Computed values

When a single W adatom on Ru(0001) with Ge in a quarter of its top layer is calculated with RPBE (remark: not checked against measurements; the added element's arrangement is assumed), the hopping diffusion barrier E$_{hop}$ along the lowest-barrier direction is 0.754 eV and the E$_{exch}$, barrier for swapping with a top-layer atom is 0.936 eV.

We ran r2SCAN+rVV10 on one adsorbed Ta atom on a (100)-oriented Cu substrate compressed by 3% along both in-plane directions (remark: not checked against measurements; functionals disagree on its spin) and found that its hopping diffusion barrier E$_{hop}$ along the lowest-barrier direction is 0.675 eV and its E$_{exch}$, barrier for swapping with a top-layer atom is 0.696 eV.

When Zr_1 on clean TaC(100) is calculated with RPBE (remark: the same calculation in r2SCAN+rVV10 missed its lab check on barriers), the hopping diffusion barrier E$_{hop}$ along the lowest-barrier direction is 0.106 eV.

When a nickel adatom on rhodium (100) is calculated with r2SCAN+rVV10 (remark: this method missed its lab check on barriers), the hopping diffusion barrier E$_{hop}$ along the lowest-barrier direction is 0.839 eV.

We ran r2SCAN+rVV10 on a single Mg adatom on W(100) (remark: this method missed its lab check on barriers; the slab's magnetism may be an artefact) and found that its hopping diffusion barrier E$_{hop}$ along the lowest-barrier direction is 0.532 eV.

We ran PBEsol on a single Ni adatom on Ti(0001) under 1.5% of biaxial compression (remark: not checked against measurements; the program warned about an electronic state) and found that its hopping diffusion barrier E$_{hop}$ along the lowest-barrier direction is 0.192 eV.

We ran RPBE on a single Ta adatom on Hf(0001) (remark: the same calculation in r2SCAN+rVV10 missed its lab check on barriers; the slab's magnetism may be an artefact) and found that its hopping diffusion barrier E$_{hop}$ along the lowest-barrier direction is 0.033 eV.

We ran PBEsol on a single Bi adatom on monolayer WSe$_2$ (remark: the same calculation in r2SCAN+rVV10 missed its lab check on barriers; a closer site of lower spin may have been missed) and found that its hopping diffusion barrier E$_{hop}$ along the lowest-barrier direction is 0.039 eV.